Computed values

- rhombohedral GaNi<sub>2</sub>La (R-3m): DFT (r2SCAN) density of states within about 0.4 eV of the Fermi level 0.683 states/eV per atom
- trigonal W<sub>3</sub>NbSe<sub>4</sub>Te<sub>4</sub> (P3m1), Mo atom occupying a W lattice site (site 2 of 3), 1 in 9: optB88-vdW density of states within about 0.4 eV of the Fermi level 0.269 states/eV per atom
- B2 MnPd (Pm-3m): MGGAC density of states within about 0.4 eV of the Fermi level 0.469 states/eV per atom, largest spin moment on one atom 4.252 μB [lab value: MnPd (P4/mmm): ordered moment = 4.4 μB (for Mn, neutron diffraction)]
- tetragonal Cu<sub>3</sub>SbTe<sub>4</sub> (I-42m), Zn atom occupying a Cu lattice site (site 2 of 2), 1 in 12: HISS density of states within about 0.4 eV of the Fermi level 0.198 states/eV per atom